r²SCAN gives a Vac(In) (q = 0) center (site 5 of 7) in In₇GaP₇As (Pm, no. 6) (32 atoms per supercell) (remark: doubtful: the moment doesn't fit the electron count, so bands are partly filled on this k-mesh) a net spin moment of the cell of 1.339 μB and a largest spin moment on one atom of 0.316 μB. r²SCAN predicts that Li substituting for Sn in Cu2ZnSnSe4 (I-42m) (1 in 4) (remark: doubtful: the moment doesn't fit the electron count, so bands are partly filled on this k-mesh) has a net spin moment of the cell of 1.59 μB and a largest spin moment on one atom of 0.092 μB.